SrVBi2 (space group I4/mmm), (001) biaxial strain, ε_∥ = -1.5%, ε_⊥ = 0 by PBEsol → mean nearest-neighbour (NN) spacing 3.046 angstrom, minimum first-shell distance around Bi 2.799 angstrom, maximum distance from Bi to its first-shell neighbors 3.455 angstrom
SrCaTiFeO6 (space group F-43m), on the lattice of SrCaZrFeO6 by PBE → mean nearest-neighbour (NN) spacing 2.124 angstrom, avg. NN distance at the Ti site (6 neighbors) 1.991 angstrom
NbMoN2 (space group P-3m1), -3% strain along the [0001] axis, no transverse cell relaxation by PBEsol → mean nearest-neighbour (NN) spacing 2.149 angstrom, minimum first-shell distance around Nb 2.176 angstrom, maximum distance from Nb to its first-shell neighbors 2.176 angstrom
NbV3O8 (space group Cmmm), +2.25% shear, axes [001] and [010] by PBEsol → mean nearest-neighbour (NN) spacing 1.930 angstrom, minimum first-shell distance around V 1.900 angstrom, maximum distance from V to its first-shell neighbors 1.968 angstrom
In3GaSe4, sheet, +4% biaxial strain in its plane by PBEsol → mean nearest-neighbour (NN) spacing 2.579 angstrom, thickness between the outermost atoms 5.223 angstrom, minimum first-shell distance around In 2.631 angstrom, maximum distance from In to its first-shell neighbors 2.766 angstrom
In2GeSiO7 (space group Cm), (100) biaxial strain, ε_∥ = +1.5%, ε_⊥ = 0 by PBE → mean nearest-neighbour (NN) spacing 1.786 angstrom, minimum first-shell distance around In 2.140 angstrom, maximum distance from In to its first-shell neighbors 2.310 angstrom
TaNbN2 (space group Cm), +2.4% uniaxial strain along [001], other dimensions held by LDA → mean nearest-neighbour (NN) spacing 2.085 angstrom, minimum first-shell distance around Nb 2.046 angstrom, maximum distance from Nb to its first-shell neighbors 2.174 angstrom
Pd7Ge2Si2 (space group P3m1), fixed Ni7Ge2Si2 cell by PBEsol → mean nearest-neighbour (NN) spacing 2.325 angstrom, d_avg (Pd site to first-shell neighbours) 2.522 angstrom
In2ScGa2AlN6 (space group Cm), +1% strain along the [001] axis, no transverse cell relaxation by PBEsol → mean nearest-neighbour (NN) spacing 1.981 angstrom, minimum first-shell distance around N 1.891 angstrom, maximum distance from N to its first-shell neighbors 2.218 angstrom
K2Ag2SeTe (space group P4mm), +2% biaxial strain in the (001) plane, other dimensions held by PBEsol → mean nearest-neighbour (NN) spacing 3.026 angstrom, minimum first-shell distance around Se 2.818 angstrom, maximum distance from Se to its first-shell neighbors 2.818 angstrom
BiRuAl2O6 (space group R3), fixed BiRuFe2O6 cell by PBE → mean nearest-neighbour (NN) spacing 1.975 angstrom, d_avg (Al site to first-shell neighbours) 1.966 angstrom
Al2Se3 (space group P61), fixed Al2S3 cell by PBE → mean nearest-neighbour (NN) spacing 2.366 angstrom, avg. NN distance at the Se site (3 neighbors) 2.438 angstrom
K5AgS3 (space group P-62m), +3% biaxial strain in the (0001) plane, other dimensions held by PBEsol → mean nearest-neighbour (NN) spacing 2.890 angstrom, minimum first-shell distance around K 3.124 angstrom, maximum distance from K to its first-shell neighbors 3.338 angstrom
TaFeSb (space group F-43m), on the lattice of VFeSb by PBE → mean nearest-neighbour (NN) spacing 2.509 angstrom, avg. NN distance at the Ta site (4 neighbors) 2.509 angstrom
Hg5Se4Te (space group Cm), fixed Cd5Se4Te cell by PBEsol → mean nearest-neighbour (NN) spacing 2.650 angstrom, avg. NN distance at the Hg site (4 neighbors) 2.673 angstrom
FeCoNi (space group Imm2), +1% strain along the [010] axis, no transverse cell relaxation by PBEsol → mean nearest-neighbour (NN) spacing 2.445 angstrom, minimum first-shell distance around Fe 2.445 angstrom, maximum distance from Fe to its first-shell neighbors 2.494 angstrom